| crystal | symmetry | system | functional | result |
|---|---|---|---|---|
| V3YBa2O11 | #14 | - | r2SCAN+U | ΔH_f -3.04 eV per atom |
| TaBSe | R-3m | - | r2SCAN+rVV10 | magnetization M 0.00 Bohr magnetons per atom |
| Ag2SiO3 | P212121 | - | r2SCAN | magnetization M 0.00 Bohr magnetons per atom |
| SnLiN | #186 | - | HSE06+D3 | calculated electronic band gap 1.25 eV |
| InCd3SbTe3 | #160 | neutral Te vacancy, Te-rich conditions | r2SCAN+rVV10 | energy of formation 2.60 eV |
| Al2Pd3La2(021) surface | #63 | - | r2SCAN | E_surf 1.23 J m⁻² |
| Y2Ge2O7(132) surface | #12 | - | r2SCAN | E_surf 1.16 J m⁻² |
| Fe5Pd | Cmmm | (010) surface | RPBE | E_ad of O using RPBE -0.677 eV |
| Ru4Cu3CaO12 | #204 | neutral O vacancy | PBEsol | vacancy-induced change in total magnetic moment 0.00 μ_B |
| AlSiCN | P3m1 | interstitial O | the study of a defect (r2SCAN, against HSE06's band edges) | defect formation energy at mid-gap under the most favorable growth conditions 4.55 eV; interstitial formation energy at mid-gap (elemental reference) 0.01 eV |
| xenotime YPO4 | I41/amd | - | r2SCAN+U, at the ground state's structure | predicted Ce³⁺ 5d level position below the host CBM 1.24 eV |
| TiGe | #62 | In in dilute solid solution | r2SCAN | enthalpy of dissolution per In atom 1.41 eV; solution enthalpy ΔH_sol of In at the solid solubility limit 1.41 eV; relaxation volume of the In solute 8.6 Å3 |